Compound & Space group & System & Method & Remark & Work function Φ [eV] & expt. \\
\hline
VTaC2 & R-3m & (11-20) surface, 6.2 Å film & DFT (PBE) & - & 4.23 & - \\
CoTi & Pm-3m & (110) surface, 12.5 Å film & DFT (PBEsol) & - & 4.18 & - \\
MnFe2Ni3 & Pmmm & (110) surface, 8.1 Å film & DFT (PBEsol) & - & 4.92 & - \\
CrTi3N4 & C2/m & (010) surface plane, 4.4 Å thin film & DFT (r2SCAN) & doubtful & 3.64 & - \\
WC-type TaN & - & (11-20) surface plane, 4.4 Å thin film & DFT (LDA) & - & 4.41 & TaN (phase not stated): work function = 4.3 eV (film, approximate, gate metal) \\
Bi2Th & P4/nmm & (100) surface plane, 11.3 Å thin film & DFT (PBEsol) & - & 3.98 & - \\
BaLi4N2 & I41/amd & (110) surface plane, 6.8 Å thin film & PBE+D4 & - & 2.73 & - \\
AlTa & Cmmm & (010) surface plane, 14.8 Å thin film & DFT (PBEsol) & - & 4.16 & - \\
monteponite (CdO) & - & (001) surface plane, 4.8 Å thin film & DFT (PBE) & doubtful & 5.00 & - \\
Ni2YP2 & I4/mmm & (100) surface plane, 7.7 Å thin film & DFT (PBE) & - & 3.75 & - \\
MoTi3N2 & Imm2 & (010) surface plane, 8.3 Å thin film & DFT (PBEsol) & - & 3.65 & - \\
rhombohedral Sb & - & (0001) surface plane, 7.4 Å thin film & DFT (LDA) & - & 4.61 & Sb (rhombohedral, R-3m): work function = 4.6 eV \\
AlAg & P2/m & (100) surface plane, 8.6 Å thin film & PBE+D3 & - & 4.19 & - \\
CaF2-type CoSi2 & - & (111) surface plane, 18.3 Å thin film & DFT (PBE) & - & 4.99 & CoSi2 (Fm-3m): work function = 4.62 eV (polycrystal) \\
CoTiSi4 & Amm2 & (010) surface plane, 6.9 Å thin film & DFT (r2SCAN) & - & 4.64 & - \\
CuAl & - & (11-20) film, ≈10 Å thick, Al → Sn substitution at the outermost Al sites & DFT (PBEsol) & - & 4.35 & - \\